First-principles data

DD-r²SCANH with spin-orbit coupling predicts that Y2(OH)2F4·3H2O [C2/m] has an Eg^dir − Eg (DD-r2SCANH) of 0.00 eV. DD-r²SCANH with spin-orbit coupling predicts that potassium tetrafluoroaurate(III) [Cc] has an Eg^dir − Eg (DD-r2SCANH) of 0.00 eV. DD-r²SCANH with spin-orbit coupling predicts that NaLuW [I-4] has an Eg^dir − Eg (DD-r2SCANH) of 0.00 eV. DD-r²SCANH with spin-orbit coupling gives RbPaS3 [Pm-3m] an Eg^dir − Eg (DD-r2SCANH) of 0.00 eV. DD-r²SCANH gives KHSiO3 [Cmce] an Eg^dir − Eg (DD-r2SCANH) of 0.10 eV. DD-r²SCANH with spin-orbit coupling predicts that BaLuHgF7 [I4mm] has an Eg^dir − Eg (DD-r2SCANH) of 0.10 eV. DD-r²SCANH gives BeSiO3 [C2221] an Eg^dir − Eg (DD-r2SCANH) of 0.25 eV. DD-r²SCANH gives BeBO2F [Pna21] an Eg^dir − Eg (DD-r2SCANH) of 0.00 eV.